Simulation summary

crystal, symmetry, case, functional, remark, result
cubic VMo, No. 221, 1 + 1 superlattice, GGA-PBEsol, -, "DOS within ~0.4 eV of EF 0.815 states/eV per atom; isotropic shear modulus μ (Hill approximation) 75.67 GPa; isotropic Young's modulus in the Voigt–Reuss–Hill (VRH) scheme 205.7 GPa; intraband plasma frequency ωp (isotropic average) 8.027 eV; product of resistivity and electron mean free path, averaged over directions 5.964 10⁻¹⁶ Ω m²; isotropic Poisson ratio (VRH) 0.359"
orthorhombic Sc₅SbAs₄, No. 71, -, r2SCAN+rVV10, -, atomic volume 21.3 Å³ per atom
BaSi2, P4332, +1% uniaxial strain along [001], r²SCAN, -, lowest optical phonon frequency at Γ (imaginary shown as negative) 57.62 cm⁻¹
tetragonal Ca₂Ag₂SeTeF₂, No. 99, -, PBE0, -, lowest optical phonon frequency at Γ (imaginary shown as negative) 50.60 cm⁻¹
tetragonal HfZrAg, No. 107, -, PET-OMat-S (machine-learned potential), -, isotropic shear modulus μ (Hill approximation) 43.52 GPa; isotropic Young's modulus in the Voigt–Reuss–Hill (VRH) scheme 114.1 GPa; elastic modulus C11 164.8 GPa; elastic modulus C12 47.12 GPa; elastic modulus C13 86.15 GPa; elastic modulus C33 138.5 GPa
rhombohedral NbTi₂Se₆, No. 148, -, GGA-PBEsol, doubtful: it includes the strain energy of another functional's geometry, formation energy per atom -1.00 eV atom⁻¹
monoclinic GeSe₂O₆, No. 14, +1% biaxial strain in the (100) plane, MACE-MPA-0+D3(BJ) (machine-learned potential), doubtful: it relaxed to a cell whose proportions differ from the given one's by over 8%, total energy per atom referenced to zero strain 0.666 meV/atom; average in-plane stress (tensile positive) 0.746 GPa
RbNaTl2BrCl3, Pm, -, LAK, doubtful, hole effective mass (harmonic mean over directions) 1.323 mₑ
Na2LiTlI4, Cmmm, -, LDA, -, formation energy per atom -1.33 eV atom⁻¹
RaSrBr4, R-3m, +1% biaxial strain in the (0001) plane, r²SCAN, -, total energy per atom referenced to zero strain 0.730 meV/atom; average in-plane stress (tensile positive) 0.311 GPa
tetragonal CePdGa₆, No. 123, -, optPBE-vdW, -, formation energy per atom -0.45 eV atom⁻¹
orthorhombic Al₄CO₄, No. 36, -0.5% biaxial strain in the (001) plane, GGA-PBEsol, -, total energy per atom referenced to zero strain 0.465 meV/atom; average in-plane stress (tensile positive) -1.199 GPa
trigonal NaLiZrF₆, No. 149, -, HSE, doubtful, hole effective mass (harmonic mean over directions) 8.355 mₑ
tetragonal In₃GaAl₂P₆, No. 115, -, PET-OMAD-S+D3(BJ) (machine-learned potential), -, "lowest optical phonon frequency at Γ (imaginary shown as negative) 48.79 cm⁻¹; average lattice thermal conductivity at 300 K 29.43 W/m-K; lattice thermal conductivity perpendicular to the c axis at 300 K 33.03 W/m-K; κL,c(300 K) 22.23 W/m-K; lattice thermal conductivity (κxx + κyy + κzz)/3 at 300 K with one isotope per element 29.64 W/m-K"
tetragonal Cs₂TiBr₄Cl₂, No. 139, -, LDA, -, formation energy per atom -1.94 eV atom⁻¹
B2 CoSi, -, +4.5% shear strain between [001] and [110], LDA, -, net spin moment 0.08 Bohr magnetons per atom